Simulation summary

dimerized Ge(100)-(2×1) slab with one Ge–OH and one Ge–H bond per dimer (all Ge–OH on the same side of the row), band of the antisymmetric Hf-Cl stretch of Cl bonded to Hf (one mode per cell) at the reacting site after the step O-H* + HfCl4 → O-HfCl3* + HCl, cell area 1.3 nm² by DFT (PBEsol) (remark: the product may have lower forms) -> harmonic frequency 326 cm^-1
the aqueous reaction HCl + InCl2(PH2)(H2O) → PH3 + InCl3(H2O), undissociated molecules at 1 mol/L in pure water, no explicit solvent by DLPNO-CCSD(T)/CBS//B3LYP-D4 plus ωB97M-V/SMD solvation (remark: checked against only a few measurements) -> reaction Gibbs energy ΔrG at 25 °C -51.1 kJ/mol
aqueous-phase deprotonation reaction [Ga(C2H7O7P2)(H2O)4]²⁺ → [Ga(C2H6O7P2)(H2O)4]⁺ + H⁺, ligand, in any protonation state: 1-hydroxyethane-1,1-diphosphonate by r2SCAN-D4/SMD//B3LYP-D4 with no outer waters and a literature proton hydration energy (remark: the same calculation in ωB97M-V/SMD missed its lab check; the method's mean absolute error on like measurements is 4.0 log units) -> acid dissociation exponent at 25 °C -6.8
Ni substituting for Si at the (101) twin boundary in MnP-type NiSi, most stable site, one antisite atom per 1.01 nm² by r2SCAN meta-GGA -> Ni antisite to nearest Si separation 2.32 Å, shortest Ni-Ni bond length at the antisite atom 2.34 Å, AIM charge of the Ni antisite -0.17 e, Voronoi volume at the Ni antisite site 13.2 Å3
amorphous InGaZnO4 (cooled at 3 K/ps), O atom (bonded to 2 Ga and 1 Zn at 1.80 to 1.90 Å), defect-free, quenched sample 4 by r2SCAN meta-GGA (remark: such values missed their lab check; a learned potential made the glass) -> electric quadrupole coupling constant C_Q of the O-17 nucleus 5.47 MHz, EFG asymmetry parameter η 0.20
dimethylaluminium chloride on Si(111) terminated by one F per top-layer Si atom, intact molecule, surface coverage 0.87 nm^-2 by ωB97M-V//r2SCAN+rVV10 (remark: not checked against measurements; an idealized termination; counts from the monomer, though the vapour can be largely dimers; at best metastable, as a reacted form is lower in r2SCAN+rVV10) -> energy of adsorption, negative when adsorption is favorable -0.51 eV
gas-phase dissociation MoF5(SMe) → MoF4(SMe) + F by B2GP-PLYP-D3(BJ)//ωB97X-D3(BJ) (remark: not checked against measurements) -> dissociation energy at 0 K 3.22 eV
amorphous In-Ga-Zn oxide (In:Ga:Zn = 1:1:2), Zn atom (bonded to 4 O; 2.74 Å from the defect) at an O vacancy (charge +2; the missing O was bonded to 2 In and 2 Zn; nearest metals Zn at 2.1 Å, In at 2.1 Å, In at 2.5 Å, Zn at 2.7 Å and Zn at 3.3 Å) by LAK on r2SCAN geometries (remark: such values missed their lab check; a learned potential made the glass) -> ⁶⁷Zn NQCC (C_Q) 25.3 MHz
the gas-phase dissociative ionization e⁻ + TaF4(OtBu) → TaF3(OtBu)⁺ + F + 2 e⁻ by r2SCAN-D4//ωB97X-D3(BJ) (remark: not checked against measurements) -> thermodynamic threshold energy at 0 K 12.37 eV
BN* dissociation into B* + N* over Si-terminated PtSi(011) (axis order b < a < c) by optB88-vdW//rev-vdW-DF2 (remark: the same calculation in rev-vdW-DF2 missed its lab check; the surface itself rearranges; the barrier may be far too high, as the path may not begin at the reactant's lowest pose) -> ETS − EIS, with the adsorbed reactant as initial state 2.61 eV
gas-phase dissociation nPrOH⁺ → CH2CH2OH + CH3⁺, parent molecule: 1-propanol by ωB97M-V//ωB97X-D3(BJ) (remark: not checked against measurements) -> dissociation energy at 0 K 3.80 eV
alpha-quartz SiO2 (space group P3221, no. 154), nitrogen substituting for oxygen, charge 0, spin 1/2, about C1 symmetry, nucleus: O with 2 Si at 1.61 Å, 2.66 Å from the atom with the most spin by HSE06 hybrid DFT -> ¹⁷O HFC principal value Aii (lowest in magnitude) -7.16 MHz, ¹⁷O HFC principal value Aii (second largest in magnitude) -7.37 MHz, principal component of A(¹⁷O) with the largest absolute value -21.5 MHz, core-polarization contribution to the ¹⁷O isotropic hyperfine coupling constant 3.48 MHz
scission of surface-bound CH3C(N)NCH(CH)CH2 into surface-bound CH3C(N)N and CH2CHCH on the Al/Co termination of CoAl(110) by r2SCAN+rVV10//rev-vdW-DF2 (remark: not checked against measurements; the slab's lower magnetic state isn't used) -> ΔE_rxn (species adsorbed separately) -0.36 eV
YSi (space group Cmcm), jump of one host Y atom into a neighboring Y vacancy, 3.69 Å jump with fractional vector -0.5, -0.22, -0.5 by r2SCAN + a wind-force scattering model (remark: this method missed its lab check; its sign is often wrong in transition metals) -> wind effective charge–resistivity product K for current along the hop direction (negative if the atom is pushed with the electrons) -175 μΩ-cm, product of wind effective charge and resistivity, K = ρZ*_wind, current along the a axis (negative if the atom is pushed with the electrons) -401 μΩ-cm, K (= Z*w·ρ, I ∥ b, negative along the electron flow) -101 μΩ-cm, electron-wind coefficient K = Z*_wind ρ for current along c (negative for a push along the electron flow) -1 μΩ-cm
a C dangling bond (backed by three C, a C on a Si site of the top layer) near the interface of SiO2 on the polar faces of 4H-SiC (model 4), 0.9 Å into the 4H-SiC from interface 1, the Si face, (0001), of 4H-SiC against SiO2, total charge 0, reaction: among the atoms of C• + NH3, a step that breaks Si-N and forms C-N by HISS (remark: one path at one site in one model; a more direct path may be much lower; not checked against measurements) -> energy of the transition state with respect to the neutral dangling bond plus free NH3 1.44 eV
β-Si3N4, osmium substituting for silicon, net magnetization 1 μB (q = -1), 0 μB (q = -2), metastable geometry for q = -2 by HSE06 hybrid DFT (remark: one charge is never the lowest (negative U); a lower electronic state was found; such barriers missed their lab check, and real ones can be far lower) -> classical electron capture barrier at charge -1 from the configuration coordinate diagram 0.07 eV, Marcus-theory energy barrier to electron capture, initial charge -1 0.06 eV
a-In–Ga–Zn–O with cation ratio In:Ga:Zn = 10:1:1, O atom (bonded to 3 In; 4.00 Å from the defect) at an O vacancy holding one H (charge +1; as H on metal; the missing O was bonded to 2 In and 1 Ga; nearest metals Ga at 2.0 Å, In at 2.4 Å, In at 2.7 Å, In at 3.1 Å and In at 3.3 Å) by HSE06 on r2SCAN geometries (remark: such values missed their lab check; a learned potential made the glass) -> electric quadrupole coupling constant C_Q of the O-17 nucleus 3.10 MHz
m-ZrO2 (space group P21/c) with substitutional La at 6.25% of cation sites and H at 3.12% of anion sites, σ = 0, single SQS configuration, Zr30La2O62H2 by HSE06 hybrid DFT (remark: not checked against measurements) -> ε∞ (mean) 4.51
adsorbed NH3 on the (10-11) surface of ruthenium, surface cell area 0.93 nm² by harmonic free energies on RPBE//rev-vdW-DF2 (remark: rough, and ignores reactions) -> coverage in equilibrium with 10 Pa of NH3 at 200 °C 0.0 per nm², coverage in equilibrium with 10 Pa of NH3 at 300 °C 0.0 per nm², coverage in equilibrium with 10 Pa of NH3 at 400 °C 0.0 per nm²
Ti(0001) surface, no adsorbates or surface termination groups, reaction MoCl5 → MoCl4* + Cl* (dissociative adsorption), 1.19 nm² surface cell by transition-state theory on r2SCAN+rVV10 (remark: this method missed its lab check on barriers; r2SCAN+rVV10's magnetism here may be an artefact) -> log10 k (s⁻¹) for barrier crossing from the adsorbed state, 100 °C 11.0, log10 k (s⁻¹) for barrier crossing from the adsorbed state, 200 °C 11.3, log10 k (s⁻¹) for barrier crossing from the adsorbed state, 300 °C 11.5, log10 k (s⁻¹) for barrier crossing from the adsorbed state, 400 °C 11.7
a-In–Ga–Zn–O with cation ratio In:Ga:Zn = 2:3:1, In atom (neighbours O at 2.08, 2.09, 2.16 and 2.22 Å; nearest metal Ga at 2.95 Å; 2.04 Å from the defect) with the most spin in its sphere at an O vacancy (charge +1; the missing O was bonded to 3 In; nearest metals In at 2.0 Å, In at 2.1 Å, In at 2.5 Å, Zn at 3.4 Å and Ga at 3.5 Å) by LAK on r2SCAN geometries (remark: a learned potential made the glass; this form is never the stable one in HSE06) -> l = 0 component of the spin population in the atom's PAW augmentation sphere 0.088 electrons, l = 1 projected spin population in the atom's PAW augmentation sphere 0.062 electrons, local d spin magnetization in the PAW sphere 0.005 electrons
AlN (space group P63mc, no. 186), ordered alloy with Sb substituting for 1 of 8 N atoms, WZ structure, P3m1 Al8N7Sb cell, charge state q = 0, tension ∥ [0001], other σij = 0 by RPBE -> true stress at 1% elongation 2.83 GPa, true stress at 2.5% elongation 6.88 GPa, true stress at 5% elongation 12.8 GPa, true stress at 6.2% elongation 15.3 GPa, true stress at 7.5% elongation 17.3 GPa, true stress at 8.8% elongation 18.4 GPa
hexafluoroacetylacetone (enol) adsorbed on θ-TaN(0001), with a full layer of NH in the places of the next N, intact molecule, surface coverage 1.12 nm^-2 by r2SCAN+rVV10 (remark: not checked against measurements; an idealized termination) -> energy of adsorption, negative when adsorption is favorable -0.83 eV
the gas-phase reaction CH3CHCHCCH → CH2CHCHCCH + H by RPBE//PBE0-D3(BJ) -> enthalpy change for the reaction at 298 K 314.1 kJ/mol
short-circuited SrRuO3/BaTiO3/SrRuO3 (001) capacitor with a tetragonal P4mm film and RuO2-terminated electrodes, 17 cation planes thick, ending in BaO, cubic perovskite SrRuO3 strained to fit the film, abrupt single-domain model, with Sr in place of all the outermost cations at its top interface, polarized away from the top interface, planes counted from the interface that the polarization points away from by r2SCAN+rVV10 (remark: not checked against measurements) -> Bader charge averaged over the cations in cation plane 13 1.56 e, Bader charge averaged over the cations in cation plane 14 2.30 e, Bader charge averaged over the cations in cation plane 15 1.56 e, Bader charge averaged over the cations in cation plane 16 2.29 e, Bader charge averaged over the cations in cation plane 17 1.57 e
wurtzite Al0.75Sc0.25N doped with 16.7% Ga on the cation sites, (0001) film, -2% epitaxial strain, one Al28Sc12Ga8N48 SQS supercell by r2SCAN+rVV10 -> effective CN of N 3.8, mean N bond length 1.923 Å
Ru_Ir substitutional defect in the outermost plane of the stepped Ir(211) facet by r2SCAN+rVV10 on rescaled rev-vdW-DF2 geometries (remark: the same calculation in rev-vdW-DF2 missed its lab check on pure metals) -> E_sub (Ru replacing Ir, solid Ru and Ir as references) 0.13 eV, energy change on moving the impurity to this site from an equivalent site 4.6 Å below the surface 0.32 eV
Ba-substituted polar orthorhombic HfO2 with Ba on 3.12% of cation sites and 1.56% of the O sites vacant to compensate it, ε_biax = +1%, (111) film, one Hf31BaO63 SQS, monodomain, axes: 1 long, 3 along P (P = 0 in fluorite) by DFT (PBEsol) (remark: not checked against measurements) -> effective d33 of a film clamped by its substrate, along the film normal -1.89 pm/V
WF6 on an amorphous Si2N2O substrate functionalized with NH2 (1.7/nm²), OH (3.4/nm²) and NH (3.4/nm²), intact molecule, surface coverage 0.85 nm^-2 by HSE06-D3//r2SCAN+rVV10 (remark: not checked against measurements; one small patch, and a learned potential made the glass; the surface is metastable, as it has a lower form; a bond of the surface opens) -> energy of adsorption, negative when adsorption is favorable -1.31 eV
zinc-blende ZnS (space group F-43m), vacancy of S next to interstitial H, in its lowest form at each charge by HSE06 hybrid DFT (remark: not checked against measurements) -> algebraically smallest eigenvalue of Pij, the elastic dipole tensor, in the +1 charge state with EF at the valence-band edge (positive if the crystal expands) -2.8 eV, intermediate principal value of the force dipole tensor (elastic dipole, positive for dilation of the crystal) in the +1 charge state, EF at the valence band top 2.9 eV, P_max(q = +1, EF = E_VBM), largest eigenvalue of the elastic dipole tensor (positive = expansion) 3.8 eV
a-In–Ga–Zn–O with cation ratio In:Ga:Zn = 4:2:3, Ga atom (bonded to 4 O; 3.57 Å from the defect) at an O vacancy (charge +2; the missing O was bonded to 1 Ga and 2 Zn; nearest metals Zn at 2.0 Å, Ga at 2.1 Å, Zn at 2.3 Å, In at 3.5 Å and Ga at 3.6 Å) by r2SCAN meta-GGA (remark: not checked against measurements; a learned potential made the glass; without the cell's charged background, about 0.2 eV higher per unit of positive charge; with the core hole its sign may differ) -> Ga 1s binding energy shift in the initial-state approximation, relative to the Ga mean in the pristine film -0.10 eV, defect-induced initial-state shift in the Ga 1s binding energy of the same atom 0.52 eV
coplanar N_Se–V_Se defect pair in 2D 2H-WSe2 (free-standing monolayer) by rev-vdW-DF2 -> thermodynamically stable charge state with the Fermi level at mid-gap -1 e